First-principles data

We ran scalar-relativistic r2SCAN on a single gas-phase pair of neutral He and Te atoms (different orbitals for different spins, lowest state found) and found that its twice the total spin projection (2S_z) at 0.35 Å is 0.00, its twice the total spin projection (2S_z) at 0.4 Å is 0.00, its twice the total spin projection (2S_z) at 0.45 Å is 0.00, its twice the total spin projection (2S_z) at 0.5 Å is 0.00, its twice the total spin projection (2S_z) at 0.6 Å is 0.00 and its twice the total spin projection (2S_z) at 0.7 Å is 0.00.

We ran scalar-relativistic ωB97M-V on an isolated pair of neutral Ar and Cr atoms (lowest electronic state found, spin-unrestricted) (remark: unlike r2SCAN's) and found that its twice the total spin projection (2S_z) at 0.7 Å is 0.00, its twice the total spin projection (2S_z) at 1.8 Å is 4 and its twice the total spin projection (2S_z) at 2 Å is 4.

When a single gas-phase pair of neutral Ni and As atoms (different orbitals for different spins, lowest state found) is calculated with scalar-relativistic r2SCAN, the twice the total spin projection (2S_z) at 1.2 Å is 3, the twice the total spin projection (2S_z) at 1.3 Å is 3, the twice the total spin projection (2S_z) at 1.4 Å is 1, the twice the total spin projection (2S_z) at 1.5 Å is 1, the twice the total spin projection (2S_z) at 1.6 Å is 1 and the twice the total spin projection (2S_z) at 1.8 Å is 1.

When a single gas-phase pair of neutral Li and Cu atoms (different orbitals for different spins, lowest state found) is calculated with scalar-relativistic r2SCAN, the twice the total spin projection (2S_z) at 0.07 Å is 2, the twice the total spin projection (2S_z) at 0.1 Å is 2, the twice the total spin projection (2S_z) at 0.125 Å is 2, the twice the total spin projection (2S_z) at 0.15 Å is 2, the twice the total spin projection (2S_z) at 0.2 Å is 2 and the twice the total spin projection (2S_z) at 0.25 Å is 2.